Calculated properties

* tungsten disilicide in I4/mmm, C11b-type, [110] tensile loading, transverse and shear stresses relaxed: r²SCAN (remark: past the first instability in r2SCAN) minimum eigenvalue of the acoustic tensor at 12.5% tensile strain 79.0 GPa, minimum eigenvalue of the acoustic tensor at 15% tensile strain -119.2 GPa, minimum eigenvalue of the acoustic tensor at 17.5% tensile strain -25.9 GPa
* lithium tantalate in R3c, LiNbO3-type, uniaxial compression along [10-10], other stress components relaxed: r²SCAN (remark: past the first instability in r2SCAN) smallest eigenvalue ρv² of the acoustic tensor under 18% compressive strain -4.2 GPa, smallest eigenvalue ρv² of the acoustic tensor under 20% compressive strain -38.2 GPa
* molybdenum in Im-3m, under hydrostatic tension: r²SCAN smallest elastic wave modulus under an average linear strain of 4% 68.4 GPa
* tungsten in Im-3m, relaxed (112)[-1-11] shear, constant hydrostatic P = 4 GPa, stress and strain measured from the pressurized state: r²SCAN minimum eigenvalue of the acoustic tensor at 17.5% shear strain 4.8 GPa
* titanium nitride in Fm-3m, uniaxial strain ⊥ (111), zero transverse strain: r²SCAN minimum eigenvalue of the acoustic tensor at 9% tensile strain 113.5 GPa, minimum eigenvalue of the acoustic tensor at 12% tensile strain 79.7 GPa
* hafnia in P21/c, tensile loading ∥ [10-1], lateral and shear stresses relaxed, baddeleyite structure, a < b < c, monoclinic angle β = 100°: r²SCAN minimum eigenvalue of the acoustic tensor at 10% tensile strain 27.6 GPa
* rhodium metal in Fm-3m, constant hydrostatic P = 4 GPa, tension ∥ [100], other σij relaxed, σ and ε referenced to the state under P alone: r²SCAN (remark: run without spin, though a magnetic state lies lower at the highest stress) minimum eigenvalue of the acoustic tensor at 10% tensile strain 81.3 GPa
* tantalum nitride in P-6m2, WC-type, [0001] tension under a constant hydrostatic pressure of 8 GPa, other stress components relaxed, stress and strain relative to the hydrostatic state: r²SCAN minimum eigenvalue of the acoustic tensor at 10% tensile strain 141.8 GPa, minimum eigenvalue of the acoustic tensor at 15% tensile strain 80.7 GPa
* carbon in Fd-3m, sheared along [110] on (001), cell otherwise free to relax: r²SCAN (remark: past the first instability in r2SCAN) minimum eigenvalue of the acoustic tensor at 21% shear strain -53.8 GPa
* molybdenum disilicide in I4/mmm, structure type C11b, tensile axis [100], superposed hydrostatic tension held at 2 GPa, other stresses relaxed, hydrostatic state taken as zero stress and strain: r²SCAN minimum eigenvalue of the acoustic tensor at 10% tensile strain 112.3 GPa, minimum eigenvalue of the acoustic tensor at 12.5% tensile strain 93.3 GPa
* copper in Fm-3m, sheared along [110] on (001), cell otherwise free to relax: r²SCAN (remark: past the first instability in r2SCAN) minimum eigenvalue of the acoustic tensor at 17.5% shear strain -9.3 GPa
* cadmium telluride in F-43m, under [100] uniaxial tensile stress: r²SCAN minimum eigenvalue of the acoustic tensor at 25% tensile strain 0.6 GPa, minimum eigenvalue of the acoustic tensor at 30% tensile strain -0.3 GPa